[CCSD(T)//ωB97X-D3(BJ)] polar dissociation of an isolated RuF(OH) molecule to RuF⁺ and OH⁻ by electron impact (remark: not checked against measurements): thermochemical threshold energy at 0 K = 10.62 eV
[B2GP-PLYP-D3(BJ)//ωB97X-D3(BJ)] gas-phase dissociative electron attachment e⁻ + MgCl(NMe2) → Mg(NMe2)⁻ + Cl (remark: not checked against measurements): thermochemical threshold energy at 0 K = 3.68 eV